Simulation summary

r2SCAN predicts that K2VGe3O9 [P6_3/m, No. 176] has a magnetic moment per atom of 0.0 Bohr magnetons per atom. revPBE gives FeCu3 [P4/mmm, No. 123] (+2.4% equibiaxial strain in (001)) a magnetic moment per atom of 0.0 Bohr magnetons per atom. PBE+U gives KCr4V3O12 [R-3] a magnetic moment per atom of 0.8 Bohr magnetons per atom. PBE gives V2Mo4FeNi6 [R-3m] a magnetic moment per atom of 0.0 Bohr magnetons per atom.